Calculated properties

Calculations on the aqueous Ti(OH)2F-OTi(OH)3 + HF reaction (Ti–O cleavage, TiO2 cluster model) (extra explicit H2O: 3, etchant: 1 mol/L, path: alternative to lowest found, mechanism: metal binds incoming group first) with PBE0-D3(BJ)/SMD//B3LYP-D4 (remark: this method missed its lab check; the metal has fewer neighbors than in many solids, so may react far more easily than its film; the metal may hold too few waters; ωB97M-V's barriers on metals are below measured ones; forms with a further bridge, which can be much lower, were left out) yield a Gibbs free energy barrier at 25 °C (largest rise from the reactants or any preceding minimum) of 39.2 kJ mol⁻¹. With ωB97M-V/C-PCM//B3LYP-D4, we obtain for acid hydrolysis of the Si–O bond in the low-k organosilicate cluster model Si(CH3)(OH)2-OSiH3 by aqueous H3O⁺ (explicit solvation by 4 further H2O, 1 mol dm⁻³ etchant, by an associative mechanism) (remark: this method missed its lab check; probably too high, as the hydronium must stay beside the bond) a Gibbs free energy barrier at 25 °C (largest rise from the reactants or any preceding minimum) of 83.1 kJ mol⁻¹ and a base-10 logarithm of the per-bond Eyring rate in s⁻¹ at 25 °C and an etchant concentration of 1 mol L⁻¹ of -1.8. Calculations on the wet-etch step in which aqueous H3O⁺ breaks the Si-Br bond of Si(SiH3)3-Br (a model cluster for silicon previously etched with a halogen) by acid hydrolysis (explicit solvation by 6 further H2O, 1 mol dm⁻³ etchant, by an associative mechanism) with LC-ωPBE-D3(BJ)/SMD//B3LYP-D4 (remark: this method missed its lab check; probably too high, as the hydronium must stay beside the bond) yield a Gibbs free energy barrier at 25 °C (largest rise from the reactants or any preceding minimum) of 39.6 kJ mol⁻¹ and a base-10 logarithm of the per-bond Eyring rate in s⁻¹ at 25 °C and an etchant concentration of 1 mol L⁻¹ of 5.9. Calculations on Si–Si bond rupture on H₂O attack in aqueous medium (silicon represented by the cluster Si(SiH3)(OH)2–SiH3) (neat H₂O, direct path not via an adduct, 2 added explicit H₂O) with PBE0-D3(BJ)/SMD//B3LYP-D4 (remark: this method missed its lab check; a lower path may exist) yield a Gibbs free energy barrier at 25 °C (largest rise from the reactants or any preceding minimum) of 96.1 kJ mol⁻¹ and a log10 of the per-bond transition state theory rate in s⁻¹ at 25 °C in pure H2O of -4.0. With r2SCAN-D4/SMD//B3LYP-D4, we obtain for the Ge–Ge bond-breaking reaction of NH4⁺/HF2⁻ with GeH2(OH)-GeH3, a cluster model for germanium, in water (explicit solvation by 3 extra waters, 1 molar etchant in preassociated form, associative channel, distinct from the lowest channel identified) (remark: this method missed its lab check; rough, as a constrained structure stands in for a saddle; ωB97M-V's barriers for Ge and SiGe are far above those from measured etch rates) a Gibbs free energy barrier at 25 °C (largest rise from the reactants or any preceding minimum) of 130.6 kJ mol⁻¹. Calculations on the aqueous cleavage of the Sb-O bond of Sb(OH)2-OSb(OH)2 (a cluster model of the native oxide of a III-V compound of Sb) by H3PO4 (3 further explicit waters, etchant at 1 mol/L, associative path) with PBE0-D3(BJ)/SMD//B3LYP-D4 (remark: this method missed its lab check) yield a Gibbs free energy barrier at 25 °C (largest rise from the reactants or any preceding minimum) of 16.9 kJ mol⁻¹ and a base-10 logarithm of the per-bond Eyring rate in s⁻¹ at 25 °C and an etchant concentration of 1 mol L⁻¹ of 9.8. With r2SCAN-D4/SMD//B3LYP-D4, we obtain for HCl-assisted H2O2 oxidation of the Si–H bond in Si(SiH3)F2-H in water (Si cluster model) (3 more explicit waters, c(etchant) = 1 mol/L, etchant preassembled, oxidation in multiple steps) (remark: this method missed its lab check) a Gibbs free energy barrier at 25 °C (largest rise from the reactants or any preceding minimum) of 56.9 kJ mol⁻¹ and a log10 of the Eyring rate constant per bond (s⁻¹) at 25 °C and 1 M preassociated etchant of 2.8. With PBE0-D3(BJ)/SMD//B3LYP-D4, we obtain for the oxidation of the Si–Ge bond in the SiGe cluster model Si(GeH3)(OH)2-GeH3 by HO2⁻ in water (2 additional explicit water molecules, 1 M etchant, stepwise oxidation) (remark: this method missed its lab check; rough, as its top isn't a saddle; ωB97M-V's barriers for Ge and SiGe are far above those from measured etch rates) a Gibbs free energy barrier at 25 °C (largest rise from the reactants or any preceding minimum) of 35.9 kJ mol⁻¹ and a base-10 logarithm of the per-bond Eyring rate in s⁻¹ at 25 °C and an etchant concentration of 1 mol L⁻¹ of 6.5. Calculations on the aqueous cleavage of the Hf-O bond of HfF3-OHf(OH)3 (a cluster model of HfO2) by HF2⁻ (3 further explicit waters, etchant at 1 mol/L, an alternative to the lowest path found, a path on which the metal first binds the new group) with PBE0-D3(BJ)/SMD//B3LYP-D4 (remark: this method missed its lab check; the metal has fewer neighbors than in many solids, so may react far more easily than its film; the metal may hold too few waters; ωB97M-V's barriers on metals are below measured ones; forms with a further bridge, which can be much lower, were left out) yield a Gibbs free energy barrier at 25 °C (largest rise from the reactants or any preceding minimum) of 60.0 kJ mol⁻¹. With r2SCAN-D4/SMD//B3LYP-D4, we obtain for the Si–O scission in SiF3–OAl(OH)3⁻ by OH⁻ in aqueous solution (cluster model for Al-bearing silicate) (explicit solvation by 3 further H2O, 1 mol dm⁻³ etchant, by an associative mechanism) (remark: this method missed its lab check; continuum solvation is poor at so high a charge; the metal has fewer neighbors than in many solids, so may react far more easily than its film; the metal may hold too few waters; forms with a further bridge, which can be much lower, were left out) a Gibbs free energy barrier at 25 °C (largest rise from the reactants or any preceding minimum) of 66.6 kJ mol⁻¹ and a base-10 logarithm of the per-bond Eyring rate in s⁻¹ at 25 °C and an etchant concentration of 1 mol L⁻¹ of 1.1. With ωB97M-V/C-PCM//B3LYP-D4, we obtain for the Ge-O bond-breaking step in the wet etch of GeF3-OSi(OH)3 (cluster model of Ge silicate) by aqueous HF with H3O⁺ (cluster + 3 explicit waters, 1 mol dm⁻³ etchant as a preassociated complex, alternative path no. 2, associative) (remark: this method missed its lab check; rough, as a constrained structure stands in for a saddle) a Gibbs free energy barrier at 25 °C (largest rise from the reactants or any preceding minimum) of 38.8 kJ mol⁻¹. With ωB97M-V/SMD//B3LYP-D4, we obtain for the aqueous cleavage of the Si-O bond of Si(OH)3-OH by water (helped by ethylenediamine) (extra explicit waters: 3, etchant: 1 M, mechanism: associative, path: alternative to the lowest found) (remark: this method missed its lab check) a Gibbs free energy barrier at 25 °C (largest rise from the reactants or any preceding minimum) of 52.1 kJ mol⁻¹. Calculations on the wet-etch step in which aqueous H2O2 breaks the Sn-O bond of the SnO cluster model Sn(OH)-OSnOH while keeping its own O-O bond (explicit solvation by 3 further H2O, 1 mol dm⁻³ etchant, direct mechanism involving no adduct, as an alternative to the lowest route found) with r2SCAN-D4/SMD//B3LYP-D4 (remark: this method missed its lab check; the metal has fewer neighbors than in many solids, so may react far more easily than its film; the metal may hold too few waters; ωB97M-V's barriers on metals are below measured ones; forms with a further bridge, which can be much lower, were left out) yield a Gibbs free energy barrier at 25 °C (largest rise from the reactants or any preceding minimum) of 39.3 kJ mol⁻¹. With ωB97M-V/C-PCM//B3LYP-D4, we obtain for Ge(GeH3)3-H + H2O2 + HCl in water, oxidation at the Ge-H bond (cluster model of germanium) (one-step oxidation mechanism, with 3 additional explicit waters, etchant as a preformed complex at 1 M) (remark: this method missed its lab check; ωB97M-V's barriers for Ge and SiGe are far above those from measured etch rates) a Gibbs free energy barrier at 25 °C (largest rise from the reactants or any preceding minimum) of 136.9 kJ mol⁻¹ and a log10 of the Eyring rate constant per bond (s⁻¹) at 25 °C and 1 M preassociated etchant of -11.2. Calculations on borosilicate glass B-O scission by OH⁻ (aqueous, cluster model B(OH)2-OSi(OH)3) (explicit solvation by 2 further H2O, 1 mol dm⁻³ etchant, by an associative mechanism) with ωB97M-V/C-PCM//B3LYP-D4 (remark: this method missed its lab check) yield a Gibbs free energy barrier at 25 °C (largest rise from the reactants or any preceding minimum) of 52.9 kJ mol⁻¹ and a base-10 logarithm of the per-bond Eyring rate in s⁻¹ at 25 °C and an etchant concentration of 1 mol L⁻¹ of 3.5. Calculations on Si–N bond cleavage by H3PO4 together with H3O⁺ in the silicon nitride cluster model Si(NH2)F2-NHSiH3 in aqueous solution (explicit solvation by 3 extra waters, 1 molar etchant in preassociated form, associative channel, distinct from the lowest channel identified) with ωB97M-V/SMD//B3LYP-D4 (remark: this method missed its lab check; ωB97M-V's Si-N barriers are far below those from measured etch rates) yield a Gibbs free energy barrier at 25 °C (largest rise from the reactants or any preceding minimum) of 54.3 kJ mol⁻¹. With ωB97M-V/C-PCM//B3LYP-D4, we obtain for the aqueous cleavage of the Si-N bond of Si(NH2)(OH)2-NHSiH3 (a cluster model of silicon nitride) by HF2⁻ with NH4⁺ (3 further explicit waters, etchant at 1 mol/L, its parts already together, an alternative to the lowest path found, associative path) (remark: this method missed its lab check; ωB97M-V's Si-N barriers are far below those from measured etch rates) a Gibbs free energy barrier at 25 °C (largest rise from the reactants or any preceding minimum) of 65.1 kJ mol⁻¹. With ωB97M-V/SMD//B3LYP-D4, we obtain for H3O⁺-mediated Ge–Si bond hydrolysis in Ge(OH)3–SiH3 (SiGe cluster model) in aqueous solution (explicit solvation by 3 further H2O, 1 mol dm⁻³ etchant, direct mechanism involving no adduct, as an alternative to the lowest route found) (remark: this method missed its lab check; probably too high, as the hydronium must stay beside the bond; ωB97M-V's barriers for Ge and SiGe are far above those from measured etch rates) a Gibbs free energy barrier at 25 °C (largest rise from the reactants or any preceding minimum) of 232.1 kJ mol⁻¹. Calculations on the aqueous cleavage of the Si-Sb bond of Si(OH)3-SbH2 (a cluster model of antimony-doped silicon) by HF (3 further explicit waters, etchant at 1 mol/L, an alternative to the lowest path found, associative path) with LC-ωPBE-D3(BJ)/SMD//B3LYP-D4 (remark: this method missed its lab check) yield a Gibbs free energy barrier at 25 °C (largest rise from the reactants or any preceding minimum) of 62.2 kJ mol⁻¹. Calculations on the aqueous oxidation of the Ge-Ge bond of Ge(GeH3)3-GeH3 (a cluster model of germanium) by H2O2 with HCl (3 further explicit waters, etchant at 1 mol/L, its parts already together, one-step oxidation) with r2SCAN-D4/SMD//B3LYP-D4 (remark: this method missed its lab check; ωB97M-V's barriers for Ge and SiGe are far above those from measured etch rates) yield a Gibbs free energy barrier at 25 °C (largest rise from the reactants or any preceding minimum) of 93.4 kJ mol⁻¹ and a log10 of the Eyring rate constant per bond (s⁻¹) at 25 °C and 1 M preassociated etchant of -3.6. With r2SCAN-D4/SMD//B3LYP-D4, we obtain for W-O bond breaking by H2O in the water-solvated WO2(OH)-OWO2OH cluster model of WO3 (6 extra explicit H2O, pure water, hydrolysis reaction) (remark: this method missed its lab check; the metal has fewer neighbors than in many solids, so may react far more easily than its film; the metal may hold too few waters; ωB97M-V's barriers on metals are below measured ones; forms with a further bridge, which can be much lower, were left out) a Gibbs free energy barrier at 25 °C (largest rise from the reactants or any preceding minimum) of 50.8 kJ mol⁻¹ and a log10 of the per-bond transition state theory rate in s⁻¹ at 25 °C in pure H2O of 3.9. Calculations on Si-O bond breaking by H2O in the water-solvated Si(OH)2F-OSi(OH)3 cluster model of SiO2 (etchant at 1 mol/L, no additional explicit waters, associative path) with DLPNO-CCSD(T)/CBS//B3LYP-D4 plus ωB97M-V/SMD solvation (remark: this method missed its lab check) yield a Gibbs free energy barrier at 25 °C (largest rise from the reactants or any preceding minimum) of 135.1 kJ mol⁻¹ and a log10 of the per-bond transition state theory rate in s⁻¹ at 25 °C in pure H2O of -10.9. With PBE0-D3(BJ)/SMD//B3LYP-D4, we obtain for the aqueous oxidation of the Si-As bond of SiH2(OH)-AsH2 (a cluster model of arsenic-doped silicon) by peracetic acid with HF (3 more explicit waters, c(etchant) = 1 mol/L, etchant preassembled, oxidation in multiple steps) (remark: this method missed its lab check) a Gibbs free energy barrier at 25 °C (largest rise from the reactants or any preceding minimum) of 71.3 kJ mol⁻¹ and a log10 of the Eyring rate constant per bond (s⁻¹) at 25 °C and 1 M preassociated etchant of 0.3. With ωB97M-V/C-PCM//B3LYP-D4, we obtain for the aqueous cleavage of the Si-N bond of SiF3-NHSi(OH)3 (a cluster model of silicon nitride) by F⁻ (3 further explicit waters, etchant at 1 mol/L, associative path) (remark: this method missed its lab check; ωB97M-V's Si-N barriers are far below those from measured etch rates) a Gibbs free energy barrier at 25 °C (largest rise from the reactants or any preceding minimum) of 49.4 kJ mol⁻¹ and a base-10 logarithm of the per-bond Eyring rate in s⁻¹ at 25 °C and an etchant concentration of 1 mol L⁻¹ of 4.1.